Computed values

a-InGaZnO (In:Ga:Zn = 2:1:2), O atom (bonded to 1 In, 2 Ga and 1 Zn; 2.99 Å from the defect) at an O vacancy (charge +2; the missing O was bonded to 2 Ga and 1 Zn; nearest metals Zn at 2.1 Å, Ga at 2.3 Å, Ga at 2.8 Å, Zn at 3.1 Å and In at 3.1 Å); DFT (r2SCAN) (remark: not checked against measurements; a learned potential made the glass; without the cell's charged background, about 0.2 eV higher per unit of positive charge; with the core hole its sign may differ); initial-state O 1s core-level shift (CLS) from the mean O binding energy in the defect-free film 0.89 eV; defect-induced initial-state shift in the O 1s binding energy of the same atom -0.01 eV
gas-phase reaction SiOBr2⁻ → SiBr2⁻ + O; ωB97M-V//ωB97X-D3(BJ) (remark: not checked against measurements); reaction energy for dissociation at 0 K 5.95 eV